DFT results

crystal & symmetry & system & method & remark & result & measured \\
\hline
ceria (ceric oxide) & - & +1% biaxial strain parallel to (001) & HSE06+BSE & doubtful & binding energy of the lowest direct exciton 0.432 eV; energy of the lowest bright exciton 3.136 eV; refractive index at 589 nm with excitons 2.775 & unstrained CeO2 (Fm-3m): refractive index = 2.31 (at 589 nm) \\
BaSrAlTaO$_{6}$ & F$\bar{4}$3m & - & HSE06+BSE & - & binding energy of the lowest direct exciton 0.756 eV; refractive index at 589 nm with excitons 2.177 & - \\
LaScCN$_{2}$O$_{2}$ & P3m1 & lattice fixed to that of LaYCN$_{2}$O$_{2}$ & HSE06+BSE & doubtful & binding energy of the lowest direct exciton 0.489 eV; refractive index at 589 nm with excitons 2.188 & - \\
Ba$_{2}$HgO$_{2}$Br$_{2}$ & C2/m & +2.4% axial strain in the [001] direction & HSE06+BSE & - & binding energy of the lowest direct exciton 1.351 eV; energy of the lowest bright exciton 4.529 eV; refractive index at 589 nm with excitons 2.079 & - \\
fergusonite lutetium orthoniobate & - & - & HSE06+BSE & doubtful & binding energy of the lowest direct exciton 0.828 eV; refractive index at 589 nm with excitons 2.255 & - \\
CsLiGeF$_{6}$ & P312 & +3% biaxial strain parallel to (0001) & HSE06+BSE & - & binding energy of the lowest direct exciton 3.074 eV; energy of the lowest bright exciton 6.348 eV; refractive index at 589 nm with excitons 1.461 & - \\
CsLi2F3 & I4/mmm & - & HSE06+BSE & - & binding energy of the lowest direct exciton 1.551 eV; energy of the lowest bright exciton 7.854 eV; refractive index at 589 nm with excitons 1.626 & - \\
KScCdF$_{6}$ & P312 & - & HSE06+BSE & - & binding energy of the lowest direct exciton 2.285 eV; energy of the lowest bright exciton 5.072 eV; refractive index at 589 nm with excitons 1.524 & - \\